{"formula": "non-crystalline InGaZnO4 carrying 6.9 OH per nm² of surface", "case": "surface In atom (bonded to 4 O, and to Cl of the adsorbate; 1.4 Å below the adsorbate-free surface's top heavy atom) beside intact adsorbed InCl3, coverage 0.86 per nm²", "xc": "PBEsol ΔSCF on r2SCAN+rVV10 geometries", "remark": "its lab check passed, but had no case like this; one small patch, and a learned potential made the glass; the surface is metastable, as it has a lower form; partly dissociated, with a bond stretched by over 18%; a bond of the surface opens", "In 3d5/2 binding energy shift relative to the substrate peak [eV]": 0.75}